Computed values

* MgAu2Sn [Fm-3m]: PBEsol lowest q = 0 optical phonon frequency ν_opt (minus sign if imaginary) 61.93 cm^-1
* Ca3Mg2Au3 [P-31m], neutral Ca vacancy, 48-atom cell, from the pure elements: HSE06 (remark: doubtful: it includes the strain energy of another functional's geometry) ΔEf 1.9 eV
* Ga3InPSb3 [P1]: HSE06 mean density of states in a window of roughly ±0.2 eV centred on EF 0.008 states/eV per atom
* CaIn9La2 [P4/mmm]: r²SCAN+SOC mean density of states in a window of roughly ±0.4 eV centred on EF 0.485 states/eV per atom
* YZr3Al8 [R3m], Na substituting for Zr (next to 12 Al and 4 Zr), 1 in 12: r2SCAN cell parameter a 5.371 Å, unit-cell parameter c 26.36 Å, average nearest-neighbor distance at the 16-coordinate dopant site 3.205 Å, relative change in mean atomic volume 0.536 %
* D022 niobium trialuminide [I4/mmm]: optB88-vdW mean density of states in a window of roughly ±0.4 eV centred on EF 0.179 states/eV per atom
* YRhAu2 [P4/mmm], Sr substituting for Y, 1 in 8: HSE06 (remark: doubtful) substitution energy E_sub 1.6 eV
* NaAg2Bi3ZrS8 [C2/m]: WC (remark: doubtful: it includes the strain energy of another functional's geometry) formation energy referenced to the R-3m phases of Ag3Bi3ZrS8 and Na3Bi3ZrS8 6.951 meV/atom
* anticotunnite dimagnesium silicide, (0 0 1) face, 4.0 Å thick film: EV93 E_vac − EF 2.7 eV
* Ge5S2SeTe2 [Cm], (0 1 0) face, 4.0 Å thick film: PBEsol ionisation energy 5.0 eV
* PtW [Amm2], neutral platinum antisite on the tungsten site (next to 8 Pt and 4 W), in the platinum-rich limit, using a cell of 36 atoms: HSE06 (remark: doubtful: it includes the strain energy of another functional's geometry) ΔEf 0.4 eV
* PtRh2Sc [P4/mmm], substitutional titanium impurity at the scandium site, 1/8 substitution: HSE06 mean density of states in a window of roughly ±0.4 eV centred on EF 0.586 states/eV per atom
* F8HfSn2, sheet: BLYP E_vac − E_CBM 1.4 eV
* CoLaSr [Cmcm], (1 0 0) face, 5.9 Å thick film: r2SCAN (remark: doubtful: a label or description may not fit the structure that was computed) mean density of states in a window of roughly ±0.2 eV centred on EF 0.793 states/eV per atom, electron spin polarization in an energy window around EF 13.26 %, largest on-site spin moment 1.716 μ_B
* F2I2O6Sn [P21], sheet, 2 monolayers: optB88-vdW (remark: doubtful) ionisation energy 7.8 eV
* B2 NiMn [Pm-3m], Cd substituting for Mn, 1 in 16: PET-OMat-S (machine-learned potential) substitution energy E_sub 0.5 eV